formula & case & functional & remark & ⁷⁵As isotropic hyperfine coupling constant a$_{iso}$ [MHz] & b(⁷⁵As) (anisotropic hf term, A∥ = a + 2b) [MHz] \\
\hline
gallium arsenide & O at the As position, charge 0, spin 1/2, about C3v symmetry, nucleus: As with 4 Ga at 2.45 to 2.46 Å, 10.08 Å from the atom with the most spin, mean of 3 alike & PBEsol on HSE06 geometries & this charge is never the stable one; the isotropic part lacks core polarization; in a test radical the isotropic part was over 25% off the all-electron value & 16.4 & -0.36 \\